First-principles data

Task: estimate the r2SCAN on HSE06 geometries result for the magnesium–vacancy pair (MgC–VC) in carbon in Fd-3m (charge -2, spin 1, about D3d symmetry, nucleus: C with 3 C at 1.50 Å and 1 Mg at 2.07 Å, with the most spin, mean of 6 alike) (remark: in a test radical the isotropic part was over 25% off the all-electron value).
Answer: ¹³C Fermi contact term a 47.4 MHz and b(¹³C) (where A∥ = a + 2b) 14.3 MHz

Q: What does PBEsol on HSE06 geometries give for silicon-site gold (AuSi) in zinc-blende carborundum (3C polytype, charge -1, spin 1, about C3v symmetry, nucleus: C with 4 Si at 1.87 to 1.90 Å, 4.78 Å from the atom with the most spin, mean of 6 alike) (remark: the ground state is unsure)?
A: The ¹³C Fermi contact term a is 9.07 MHz, the b(¹³C) (where A∥ = a + 2b) is 1.86 MHz and the integrated spin magnetization in the atom's Voronoi volume is 0.035 electrons.